{"compound": "Hf2 Ni2 Zn3(100) surface", "space_group": "C2/m", "system": "slab thickness = 12.3 Å", "method": "GGA-PBEsol", "γ_surf [J m⁻²]": 2.14}
{"compound": "Bi1 Ga2 In6(110) surface", "space_group": "C2/m", "system": "slab thickness = 8.5 Å", "method": "GGA-PBEsol", "average nearest-neighbor distance [Å]": 2.874, "slab thickness between the outermost nuclei [Å]": 6.081, "minimum distance between any two atoms [Å]": 2.643}
{"compound": "Al3 Co2 Ni2 Pt1", "space_group": "Cmmm", "system": "neutral nickel-on-platinum antisite, 32-atom simulation cell", "method": "GGA-PBEsol", "DOS within ~0.4 eV of EF [states/eV per atom]": 0.881}
{"compound": "VMo6", "space_group": "R-3m", "system": "(0001) surface, 12.6 Å film", "method": "GGA-PBEsol", "γ_surf [J m⁻²]": 3.41}
{"compound": "PdFe2Cu2Ni2", "space_group": "P-1", "method": "PBEsol+DMFT", "computed band gap [eV]": 0.00}
{"compound": "Ga1 Mg1 Ni1 Sr1", "space_group": "R3m", "system": "zirconium atom occupying a strontium lattice site, substituted fraction x = 1/8", "method": "GAM", "remark": "doubtful: it includes the strain energy of another functional's geometry", "substitution energy E_sub [eV]": 0.56}
{"compound": "Ti6CuAl5", "space_group": "Cmmm", "method": "r²SCAN", "length of lattice vector a [Å]": 3.920, "unit-cell parameter b [Å]": 11.71, "unit cell dimension c [Å]": 8.203}
{"compound": "HfRhNiSn", "space_group": "F-43m", "method": "BLYP", "DOS within ~0.4 eV of EF [states/eV per atom]": 0.677}
{"compound": "Ir5 Rh4(001) surface", "space_group": "I4/mmm", "system": "slab thickness = 7.6 Å", "method": "HSE", "computed band gap [eV]": 0.00}
{"compound": "γ-InSe", "space_group": "R3m", "system": "niobium atom occupying a selenium lattice site (site 1 of 2), substituted fraction x = 1/14", "method": "rVV10", "total spin moment per cell [Bohr magnetons]": 1, "highest spin moment of any atom [Bohr magnetons]": 0.839}
{"compound": "CaLaPt4", "space_group": "F-43m", "system": "neutral Ca-on-La antisite, 24-atom cell, from the pure elements", "method": "GGA-PBEsol", "defect formation energy [eV]": 0.62}
{"compound": "Au1 Ba1 Mg1(10-10) surface", "space_group": "P-62m", "system": "slab thickness = 14.0 Å", "method": "HSE", "workfunction [eV]": 2.25}